HSE06 run on silver indium pyrophosphate (AgInP₂O₇) (P2₁/c) finished: high-frequency dielectric constant = 2.84, optical refractive index = 1.69, birefringence magnitude = 0.020, reflectance R (hν < E_g) = 0.065, optical polarizability = 12.9 Å³ per formula unit
r²SCAN+U run on SrCo2O4 (P21/m), at 600 K finished: third-order anharmonic force in classically sampled thermal configurations as a percent of the harmonic force = 18, percent 4-phonon contribution to τ⁻¹ of heat-carrying phonons = 6, tunnelling contribution as a percentage of thermal conductivity = 4
r²SCAN+U run on Ni₃PtO₂(BO₃)₂ (C2/m), at 600 K finished: phonon frequency below which 50% of the heat is carried for a grain size of 100 nm = 109 cm-1, phonon frequency below which 90% of the heat is carried for a grain size of 100 nm = 225 cm-1
HSE06 run on LuCu2O4 (I41/a) finished: high-frequency dielectric constant = 5.97, optical refractive index = 2.44, birefringence magnitude = 0.333, reflectance R (hν < E_g) = 0.176, optical polarizability = 11.0 Å³ per formula unit